DFT results

[ωB97M-V/SMD//B3LYP-D4] second intermediate in the aqueous cleavage of the Si-O bond of Si(OSi(OH)3)F2-OSi(OH)3 (a cluster model of SiO2) by water, 3 further explicit waters, in pure water, associative path; at this point: adduct: WBI of the Si–O bond to the leaving group = 0.64, IAO net charge q(Si) of the central atom = 1.96 e, net atomic charge of the leaving O from IAO population analysis = -1.02 e
[ωB97M-V/SMD//B3LYP-D4] the third transition state in the aqueous cleavage of the Si-O bond of SiF3-OSiH3 (a cluster model of SiO2) by HF with HCl, 3 further explicit waters, etchant at 1 mol/L, its parts already together, associative path; at this point: Si-O forms: WBI of the Si–O bond to the leaving group = 0.43, IAO net charge q(Si) of the central atom = 2.08 e, net atomic charge of the leaving O from IAO population analysis = -0.83 e
[ωB97M-V/SMD//B3LYP-D4] the second intermediate in the aqueous cleavage of the Si-O bond of Si(OH)2F-OH by HF, 3 further explicit waters, etchant at 1 mol/L, associative path; at this point: adduct: WBI of the Si–O bond to the leaving group = 0.43, IAO net charge q(Si) of the central atom = 1.98 e, net atomic charge of the leaving O from IAO population analysis = -0.73 e
[ωB97M-V/SMD//B3LYP-D4] the second intermediate in the aqueous cleavage of the Si-O bond of Si(OSiH3)2(OH)-OSiH3 (a cluster model of SiO2) by water (helped by H2PO4⁻), 3 further explicit waters, etchant at 1 mol/L, associative path; at this point: adduct: WBI of the Si–O bond to the leaving group = 0.49, IAO net charge q(Si) of the central atom = 1.85 e, net atomic charge of the leaving O from IAO population analysis = -0.98 e